DFT results

Within r2SCAN+rVV10, an I atom (bonded to Al of the surface) of reacted HfI4 (split into HfI3 (on Al and O) and I (on Al)) on bare alpha-Al2O3 (0001) (surface coverage 0.73 nm⁻²) (remark: other products may be lower) is found to have a bond length I-Al (to the surface) of 2.55 Å and a height above the adsorbate-free surface's top heavy atom of 3.0 Å.